Compound & Space group & Method & Result \\
\hline
monoclinic B₃O₄F & P2₁, monoclinic & r2SCAN & energy above the lowest-energy combination of other phases 16 meV/atom \\
ZnCN2 & Fdd2 & r2SCAN+rVV10 & energy above the lowest-energy combination of other phases 34 meV/atom \\
tetragonal lithium orthothiostannate & I4₁/amd, tetragonal & r2SCAN & energy above the lowest-energy combination of other phases 82 meV/atom \\
tetragonal RbV₂HTe₂ & P4/mmm, tetragonal & r2SCAN+rVV10 & energy above the lowest-energy combination of other phases -62 meV/atom \\
rhombohedral Fe₃VO₆ & R3, rhombohedral & r2SCAN+U & energy above the lowest-energy combination of other phases 8 meV/atom \\
InCl & Fm-3m & r2SCAN & energy above the lowest-energy combination of other phases 75 meV/atom \\
rhombohedral Al₂SiCN₂ & R3m, rhombohedral & r2SCAN & energy above the lowest-energy combination of other phases 30 meV/atom \\
rhombohedral bismuth orthoborate & R3m, rhombohedral & r2SCAN+D4 & energy above the lowest-energy combination of other phases 46 meV/atom \\
hexagonal FeInO₃ & P6₃/mmc, hexagonal & r2SCAN+U & energy above the lowest-energy combination of other phases 12 meV/atom \\
trigonal CdNi(CN)₂ & P31m, trigonal & r2SCAN+rVV10 & energy above the lowest-energy combination of other phases 400 meV/atom \\
rhombohedral Lu₂NiOs₃ & R3̄m, rhombohedral & PBE & energy above the lowest-energy combination of other phases 3 meV/atom \\
trigonal manganese fluorosilicate & P312, trigonal & r2SCAN+U & energy above the lowest-energy combination of other phases 13 meV/atom \\
orthorhombic lithium hexafluorozirconate & Fddd, orthorhombic & r2SCAN & energy above the lowest-energy combination of other phases 49 meV/atom \\
hexagonal CsLi₂Ba₂MgF₉ & P6₃/mmc, hexagonal & r2SCAN & energy above the lowest-energy combination of other phases 26 meV/atom \\
Rh2TeBr5 & P-1 & r2SCAN+D4 & energy above the lowest-energy combination of other phases 7 meV/atom \\
monoclinic Cs₃Co₂O₅ & Pm, monoclinic & r2SCAN+U & energy above the lowest-energy combination of other phases 20 meV/atom \\
monoclinic SbOCl₇ & Cm, monoclinic & r2SCAN+D4 & energy above the lowest-energy combination of other phases 127 meV/atom \\
tetragonal cesium tetraiodocadmate & I4̄2m, tetragonal & r2SCAN+rVV10 & energy above the lowest-energy combination of other phases 32 meV/atom \\
CuFeOF3 & P21 & r2SCAN+rVV10 & energy above the lowest-energy combination of other phases 31 meV/atom \\
triclinic CrTiO₃ & P1̄, triclinic & r2SCAN+rVV10 & energy above the lowest-energy combination of other phases 24 meV/atom \\
orthorhombic rubidium lead bromide & Pnma, orthorhombic & r2SCAN+rVV10 & energy above the lowest-energy combination of other phases 2 meV/atom \\
Cs2V4O9 & I-42d & r2SCAN+U & energy above the lowest-energy combination of other phases -15 meV/atom \\
tetragonal lead(II) sulfate & I4̄2m, tetragonal & r2SCAN & energy above the lowest-energy combination of other phases 10 meV/atom \\
monoclinic LuYO₃ & Cm, monoclinic & r2SCAN & energy above the lowest-energy combination of other phases 35 meV/atom; cohesive energy per atom 7.22 eV per atom \\